Computed values

crystal, space group, case, theory, remark, result
a-Si3N4 with an areal density of 4.3 per nm² for NH2 and 4.3 per nm² for NH, -, "reaction [C6H5S]* + MoO2Cl2 → Cl* + [C6H5S]MoO2Cl at a full inhibitor layer of benzenethiol (bound by PhSH + NH2* → C6H5S* + NH3; 3.4 per nm²), A = 1.16 nm² per cell", ωB97M-V//r2SCAN+rVV10, not checked against measurements; its edge-sharing tetrahedra may be unusually reactive; one patch of a glass that a learned potential made; the slab has a lower form, "E_TS − E(separated reactants) 1.02 eV; E_a from the adsorbed state 1.69 eV; reaction energy before product desorption, relative to the separated reactants -0.56 eV; net reaction energy with reactants and products at infinite separation 0.35 eV"
neutral Sc atom interacting with a neutral Cu atom in vacuum, -, "pair energy minus the sum of the isolated-atom energies, lowest state found", scalar-relativistic CCSD(T), not checked against measurements, pair potential V(r) at r = 0.6 Å 567.8 eV; pair potential V(r) at r = 0.7 Å 315.0 eV; pair potential V(r) at r = 0.8 Å 187.1 eV; pair potential V(r) at r = 0.9 Å 116.1 eV; pair potential V(r) at r = 1.6 Å 4.450 eV; pair potential V(r) at r = 1.8 Å 1.269 eV
InGaZnO4, P2/m, "Ir on Ga's site, Ga and Zn ordered in rows, charge +3, spin 1/2, about Cs symmetry, nucleus: In with 6 O at 2.12 to 2.31 Å, 3.71 Å from the atom with the most spin, mean of 2 alike", PBEsol on HSE06 geometries, "the sign means little, as η is near 1", ¹¹⁵In nuclear quadrupole coupling constant 159 MHz
Rh(CH3NC(CH2)NCH3)(CO)2 adsorbed on Si-terminated MnP-type RhSi(011) (axes b < a < c), -, -, RPBE//rev-vdW-DF2, the same calculation in rev-vdW-DF2 missed its lab check, "E_form (ref. Rh(s), CH4(g), NH3(g), H2O(g), H2(g)) 8.78 eV"
gaseous tetrakis(diethylamido)titanium (Ti(NEt2)4), -, "Ti atom (bonded to 4 N), isolated, in vacuum", RPBE ΔSCF on r2SCAN+rVV10 geometries, less sure for a transition metal in a compound, titanium 2p3/2 core-electron binding energy shift (ΔCEBE) from Ti bonded to 4 Cl in gaseous TiCl4 -4.42 eV
rutile GeO2, P42/mnm, "S on O's site, neutral", HSE06, -, minimum principal value of the onsite force-constant tensor Φ_ii of the sulfur atom 4.9 eV/Å²; intermediate principal value of the onsite force-constant tensor Φ_ii of the sulfur atom 28.8 eV/Å²; on-site spring constant k_max of sulfur in the direction of greatest stiffness 44.8 eV/Å²
AlN(0001) with three NH2 and one NH3 per four surface Al atoms (one adsorbate on each), -, "band of the antisymmetric N-H stretch of weakly hydrogen-bonded NH2 bonded to Al (6 modes per cell), in-plane cell area of 1.0 nm²", r2SCAN+rVV10, the slab has an unscreened polarization field, intensity-weighted mean harmonic frequency 3581 cm^-1; harmonic wavenumber ν̃ of the deuterated analogue (D instead of H) 2637 cm^-1
"atomic N adsorbed on TiN(111), with a full layer of NH in the places of the next N", -, surface coverage 1.08 /nm², rev-vdW-DF2, not checked against measurements; an idealized termination; a bond of the surface opens, E_ads (negative for stable adsorption) -3.77 eV; adsorption energy relative to ½ N2 1.39 eV